DD-r2SCAN run on 4H-SiC in P63mc, Al on Si's site next to a vacancy of C, on the hexagonal site of C and the quasi-cubic site of Si, net spin 0 μB at charge +1 and 1 μB at charge 0, in a metastable form at charge +1 (remark: from an extrapolated curve; such barriers missed their lab check, and real ones can be far lower) finished: electron capture barrier E_b (classical, CCD, initial charge state q = +1) = 0.70 eV
DD-r2SCAN run on HfZrO4 in Pc, C on O's site next to interstitial H, on the O site with 2 Hf + 2 Zr neighbours at a mean 2.19 Å, net spin 1 μB at charge 0 and 0 μB at charge -1, in a metastable form at charge 0 (remark: one charge is never the lowest (negative U); such barriers missed their lab check, and real ones can be far lower) finished: electron capture barrier E_b (classical, CCD, initial charge state q = 0) = 1.27 eV, E_b (Marcus), electron capture, q = 0 = 1.26 eV
HSE06 run on silicon, O–In defect pair (Oᵢ–In_Si), net spin 0 μB at charge +1 and 1 μB at charge 0 (remark: such barriers missed their lab check, and real ones can be far lower) finished: E_b,p (classical, CC diagram, q = 0 before capture) = 0.03 eV, nonradiative hole capture barrier in the Marcus approximation, charge state 0 before capture = 0.03 eV
DD-r2SCAN run on α-Al2O3 in R-3c, Re on Al's site, net spin 1 μB at charge -1 and 0 μB at charge -2 (remark: such barriers missed their lab check, and real ones can be far lower) finished: electron capture barrier E_b (classical, CCD, initial charge state q = -1) = 0.08 eV, E_b (Marcus), electron capture, q = -1 = 0.07 eV
HSE06 run on β-silicon nitride, H–vacancy defect pair (Hᵢ–V_N), on the N site with 3 Si neighbours at a mean 1.73 Å, net spin 0 μB at charge +2 and 1 μB at charge +1 (remark: one charge is never the lowest (negative U); such barriers missed their lab check, and real ones can be far lower) finished: E_b,p (classical, CC diagram, q = +1 before capture) = 0.11 eV, nonradiative hole capture barrier in the Marcus approximation, charge state +1 before capture = 0.15 eV
HISS run on aluminum nitride, vacancy–Ge defect pair (V_N–Ge_Al), net spin 1 μB at charge -1 and 0 μB at charge -2, in a metastable form at charge -2 (remark: one charge is never the lowest (negative U); a lower electronic state was found; such barriers missed their lab check, and real ones can be far lower) finished: electron capture barrier E_b (classical, CCD, initial charge state q = -1) = 0.01 eV, E_b (Marcus), electron capture, q = -1 = 0.01 eV
HISS run on rhombohedral LAO in R-3c, Fe-for-Al substitution (Fe_Al), net spin 4 μB at charge +1 and 5 μB at charge 0 (remark: the carrier changes its orbital on the way; from an extrapolated curve; such barriers missed their lab check, and real ones can be far lower) finished: E_b,p (classical, CC diagram, q = 0 before capture) = 0.00 eV
HSE06 run on gallium nitride, vacancy–O defect pair (V_Ga–O_N), net spin 1 μB at charge +1 and 2 μB at charge 0 (remark: the spin is unsure; may be a broken-symmetry spin state; the carrier's state changes on the way, so the curve is extrapolated; the carrier changes its orbital on the way; from an extrapolated curve; such barriers missed their lab check, and real ones can be far lower) finished: electron capture barrier E_b (classical, CCD, initial charge state q = +1) = 2.18 eV
DD-r2SCAN run on cubic zinc sulphide, Cr-for-Zn substitution (Cr_Zn), net spin 4 μB at charge 0 and 5 μB at charge -1 (remark: the carrier changes its orbital on the way; such barriers missed their lab check, and real ones can be far lower) finished: electron capture barrier E_b (classical, CCD, initial charge state q = 0) = 0.44 eV, E_b (Marcus), electron capture, q = 0 = 0.49 eV
DD-r2SCAN run on quartz-type germania, F-for-O substitution (F_O), net spin 1 μB at charge 0 and 0 μB at charge -1, in a metastable form at charge 0 (remark: one charge is never the lowest (negative U); it has rearranged away from the named sites; one vibration describes it poorly; such barriers missed their lab check, and real ones can be far lower) finished: electron capture barrier E_b (classical, CCD, initial charge state q = 0) = 0.02 eV, E_b (Marcus), electron capture, q = 0 = 0.00 eV
HISS run on monoclinic HfO2 in P21/c, Mg on Hf's site next to a vacancy of O, on the O site with 3 Hf neighbours at a mean 2.08 Å, net spin 0 μB at charge 0 and 1 μB at charge -1, in a metastable form at charge 0 (remark: such barriers missed their lab check, and real ones can be far lower) finished: electron capture barrier E_b (classical, CCD, initial charge state q = 0) = 0.02 eV, E_b (Marcus), electron capture, q = 0 = 0.01 eV
DD-r2SCAN run on bixbyite indium(III) oxide in Ia-3, Se-for-O substitution (Se_O), net spin 0 μB at charge +6 and 1 μB at charge +5 (remark: it has rearranged away from the named sites; one charge is never the lowest (negative U); an unsure charge correction; one vibration describes it poorly; the host also self-traps holes; such barriers missed their lab check, and real ones can be far lower) finished: E_b,p (classical, CC diagram, q = +5 before capture) = 0.56 eV
r²SCAN run on indium phosphide, Na-for-In substitution (Na_In), net spin 1 μB at charge -1 and 0 μB at charge -2 (remark: from an extrapolated curve; such barriers missed their lab check, and real ones can be far lower) finished: electron capture barrier E_b (classical, CCD, initial charge state q = -1) = 0.27 eV, E_b (Marcus), electron capture, q = -1 = 0.48 eV, E_b,p (classical, CC diagram, q = -2 before capture) = 0.15 eV, nonradiative hole capture barrier in the Marcus approximation, charge state -2 before capture = 0.07 eV
HSE06 run on bixbyite yttria, Si-for-Y substitution (Si_Y), on the Y site with 6 O neighbours at a mean 2.28 Å, net spin 1 μB at charge 0 and 0 μB at charge -1, in a metastable form at charge 0 (remark: it has rearranged away from the named sites; one charge is never the lowest (negative U); such barriers missed their lab check, and real ones can be far lower) finished: electron capture barrier E_b (classical, CCD, initial charge state q = 0) = 0.04 eV, E_b (Marcus), electron capture, q = 0 = 0.03 eV
DD-r2SCAN run on gallium phosphide, Ga monovacancy (V_Ga), net spin 3 μB at charge 0 and 2 μB at charge -1 (remark: the spin is unsure; from an extrapolated curve; such barriers missed their lab check, and real ones can be far lower) finished: electron capture barrier E_b (classical, CCD, initial charge state q = 0) = 2.47 eV, E_b,p (classical, CC diagram, q = -1 before capture) = 0.20 eV
DD-r2SCAN run on rutile TiO2 in P42/mnm, Fe on Ti's site, net spin 4 μB at charge 0 and 5 μB at charge -1 (remark: depends on the cell's size; from an extrapolated curve; such barriers missed their lab check, and real ones can be far lower) finished: electron capture barrier E_b (classical, CCD, initial charge state q = 0) = 0.39 eV, E_b (Marcus), electron capture, q = 0 = 0.56 eV